Computed values

1. P4/mmm CoPt(001) on P-4m2 AlInP2(100) [zincblende (110)], fit 2: r2SCAN+rVV10 shortest distance across 2.22 Å, interface dipole -0.328 eV
2. Si0.75Ge0.25/Si0.875Sn0.125 on Ge(001): HSE06 with spin–orbit coupling hole barrier from the first layer into the second 0.0340 eV, calculated first layer's gap 0.539 eV, calculated second layer's gap 0.663 eV